First-principles data

DFT-PBEsol predicts that trigonal NiSb2O6 (nickel antimonate) in P-31m, #162 (at the lattice parameters of NiAs2O6) has a bulk modulus of 310 GPa.

SevenNet-l3i5 (machine-learned potential) gives orthorhombic CoCu3 in Pmmm, #47 a bulk modulus of 191 GPa.

CHGNet 0.3.0 (machine-learned potential) predicts that cubic Ba2WReO6 in Fm-3m, #225 has a bulk modulus of 139 GPa.

AM05 gives Cu in Fm-3m a bulk modulus of 163 GPa. Experimentally, Cu (Fm-3m) has a bulk modulus of 140 GPa (cold-drawn).

PET-MAD-S 1.6 (machine-learned potential) predicts that tetragonal Hg2PbP2 in P-4m2, #115 has a bulk modulus of 65 GPa.

DFT-PBEsol gives cubic Cs2TaNbO6 in Fm-3m, #225 a bulk modulus of 187 GPa.

PET-OMat-S (machine-learned potential) gives orthorhombic MnPdCo2Ni4 in Pmm2, #25 a bulk modulus of 164 GPa.

PET-MAD-S 1.6+D3(BJ) (machine-learned potential) predicts that trigonal ordered In0.25Ga0.75Se in P3m1, #156 has a bulk modulus of 32 GPa.

DFT-PBEsol predicts that HfZrO4 in Pmmn has a bulk modulus of 196 GPa.

PBE+D3(BJ) predicts that monoclinic Al4Te2SeS in Cm, #8 has a bulk modulus of 28 GPa.

DFT (LDA) gives rhombohedral YAl3O6 in R3, #146 a bulk modulus of 210 GPa.

DFT-PBEsol predicts that orthorhombic GaBNSb in Pmn21, #31 has a bulk modulus of 115 GPa.

MACE-MPA-0 (machine-learned potential) gives Al4P2AsSb in R3m a bulk modulus of 79 GPa.

DFT-PBEsol gives tetragonal ordered Zr0.5Hf0.5N in P4/mmm, #123 (at the lattice parameters of ZrTiN2) a bulk modulus of 387 GPa.

PET-OMat-S (machine-learned potential) gives orthorhombic WVO4 in Cmmm, #65 (remark: doubtful: it relaxed to a cell whose proportions differ from the given one's by over 8%) a bulk modulus of 211 GPa.

MACE-MPA-0 (machine-learned potential) gives hexagonal HfMoN2 in P-6m2, #187 (remark: doubtful: it relaxed to a cell whose proportions differ from the given one's by over 8%) a bulk modulus of 209 GPa.

PET-OMat-S (machine-learned potential) gives cubic cesium tin iodide in Pm-3m, #221 a bulk modulus of 17 GPa.

PET-OMat-S (machine-learned potential) predicts that hexagonal sodium antimonide (at the lattice parameters of Na3Bi) has a bulk modulus of 14 GPa.

PET-OMat-S (machine-learned potential) predicts that rhombohedral B6N5P in R3, #146 has a bulk modulus of 301 GPa.

DFT (LDA) gives wurtzite MgTe in P63mc a bulk modulus of 39 GPa.

optB88-vdW predicts that antiperovskite Sr3SnO in Pm-3m has a bulk modulus of 50 GPa.

PET-OMat-S (machine-learned potential) gives MnFeC2O6 in R-3 a bulk modulus of 101 GPa.

PET-MAD-S 1.6 (machine-learned potential) gives Sn3C2Ge in I-4m2 a bulk modulus of 95 GPa.

SevenNet-0+D3(BJ) (machine-learned potential) gives monoclinic RbLiBi2O4 in C2, #5 a bulk modulus of 23 GPa.